DFT results

| compound | system | method | remark | core-level Ir 4f7/2 binding-energy shift (relative to Ir bonded to 9 C in gaseous Ir(MeCp)(chd), after adding the adsorbate-free surface's work function) [eV] |
|---|---|---|---|---|
| (2×2)-O_fcc/Ir(111) at θ_O = 0.25 | Ir atom (bonded to 5 C, and to O and 3 Ir of the surface) of intact adsorbed (1,3-cyclohexadiene)(methylcyclopentadienyl)iridium, surface coverage 0.98 nm⁻² | RPBE ΔSCF on r2SCAN+rVV10 geometries | not checked against measurements; partly dissociated, with a bond stretched by over 18%; a bond of the surface opens; less sure for a transition metal in a compound | 0.06 |